Calculated properties

Ni3Si (space group Pm-3m, #221), manganese substitutional on nickel (MnNi), 1 in 24 by MACE-MPA-0 (machine-learned potential) → substitution energy 0.30 eV
NbWSe3Te (space group Pm), Sb substituting for Te (next to 3 W), 1 in 4 by PET-OMAD-S (machine-learned potential) (remark: doubtful: it includes the strain energy of another functional's geometry) → substitution energy 0.77 eV
Ge6STe5 (space group P1, #1), carbon substitutional on germanium (CGe) (site 4 of 6), 1 in 12 by LDA → substitution energy 4.74 eV
cubic VC, sulfur substitutional on carbon (S_C), 1 in 16 by PET-MAD-S 1.6 (machine-learned potential) → substitution energy 0.57 eV
SiO2 (space group P6322, #182), nitrogen substitutional on oxygen (NO) (site 2 of 2), 1 in 24 by r2SCAN → substitution energy 5.68 eV
ZnLi3 (space group Fm-3m, #225), tin substitutional on zinc (SnZn), 1 in 8 by PBE+D3(BJ) (remark: doubtful: it includes the strain energy of another functional's geometry) → substitution energy -1.43 eV
SnSi3Ge4 (space group Cm, #8), boron substitutional on silicon (BSi) (site 1 of 3), 1 in 12 by r2SCAN → substitution energy 0.79 eV
FeNaO2 (space group C2/m, #12), cadmium substitutional on iron (CdFe), 1 in 8 by PBE (remark: doubtful) → substitution energy 0.95 eV
β′-ZnCu, aluminum substitutional on zinc (AlZn), 1 in 16 by PET-OMAD-S (machine-learned potential) → substitution energy -0.33 eV
ZrHfS3Se (space group P3m1, #156), antimony substitutional on selenium (SbSe) (next to 3 Hf), 1 in 6 by MACE-MPA-0+D3(BJ) (machine-learned potential) → substitution energy 2.30 eV
AlCuGe2P4 (space group I-4, #82), tin substitutional on aluminum (SnAl), 1 in 4 by LDA (remark: doubtful: it includes the strain energy of another functional's geometry) → substitution energy 1.96 eV
Zr2N (space group P42/mnm, #136), sulfur substitutional on nitrogen (SN), 1 in 8 by PBEsol → substitution energy 1.24 eV
SnGe5Si2 (space group P3m1), Sb substituting for Sn, 1 in 4 by r2SCAN → substitution energy 0.53 eV
CdMg2PAs (space group P3m1, #156), indium substitutional on cadmium (InCd), 1 in 6 by PBE → substitution energy 0.55 eV
TiWSiGe (space group Pmm2, #25), molybdenum substitutional on tungsten (MoW), 1 in 8 by r2SCAN → substitution energy -0.49 eV
ZnMgO2 (space group C2/m, #12), gallium substitutional on zinc (GaZn) (site 1 of 2), 1 in 9 by PBE+D3(BJ) (remark: doubtful: it includes the strain energy of another functional's geometry) → substitution energy 0.91 eV
Ga3AlSb4 (space group Pmm2), Te substituting for Sb (next to 2 Al and 2 Ga), 1 in 16 by SCAN (remark: doubtful: it includes the strain energy of another functional's geometry) → substitution energy 0.40 eV
ZnCd3S4 (space group P3m1, #156), antimony substitutional on zinc (SbZn), under -2.4% of biaxial strain in the (0001) plane (on the ordered crystal's own axes), 1 in 4 by PBE (remark: doubtful: it includes the strain energy of another functional's geometry) → substitution energy 3.28 eV
GaInSc2O6 (space group R3, #146), cadmium substitutional on gallium (CdGa), 1 in 4 by PBEsol → substitution energy 3.95 eV
Ru2GeSi (space group P4/mmm), Cu substituting for Ge, 1 in 8 by r2SCAN (remark: doubtful: it includes the strain energy of another functional's geometry) → substitution energy 0.20 eV
PbCaS2 (space group R-3m, #166), bismuth substitutional on sulfur (BiS), 1 in 14 by PET-MAD-S 1.6 (machine-learned potential) → substitution energy 3.42 eV
PdPtSi (space group I-4m2, #119), gold substitutional on platinum (AuPt), 1 in 8 by vdW-DF-cx (remark: doubtful: it includes the strain energy of another functional's geometry) → substitution energy 1.38 eV
Au5Sn (space group R32), In substituting for Sn, 1 in 4 by LDA (remark: doubtful) → substitution energy -0.15 eV
In3Al2As5 (space group Cm), P substituting for As (site 2 of 5), 1 in 15 by PBE (remark: doubtful: it includes the strain energy of another functional's geometry) → substitution energy -0.10 eV